Computed values

crystal & method & remark & migration energy of the substitutional titanium–tungsten vacancy complex along [1-10] [eV] & migration energy of the substitutional titanium–tungsten vacancy complex along [22-1] [eV] & Em(Ti_i) along [1-10], interstitial or interstitialcy [eV] & Em(Ti_i) along [22-1], interstitial or interstitialcy [eV] \\
\hline
Ti diffusion along the Σ9 (114)[1-10] symmetric tilt grain boundary in bcc W & RPBE & the same calculation in r2SCAN missed its lab check & 2.36 & 2.56 & 1.59 & 2.42 \\